Q: What does r2SCAN give for N-site P neighboring a Be interstitial (P_N–Beᵢ) in wurtzite gallium nitride (#186) (charge +2, Cs symmetry, local vibrational mode: the highest of 6)?
A: The fraction of the mode's kinetic energy localized on the defect's Be atom is 0.55, the highest single-atom kinetic energy fraction of the mode among 3 N neighbors at 1.70 Å from the defect Be atom is 0.09, the KE(N)/KE(mode) for N at 1.70 Å from defect Be (2nd highest ratio of 3 such atoms) is 0.07, the kinetic energy distribution (KED) fraction for the 3rd most contributing of 3 N atoms located 1.70 Å from the defect Be is 0.02 and the tilt of the defect Be atom's oscillation direction away from the c-axis is 83 degrees.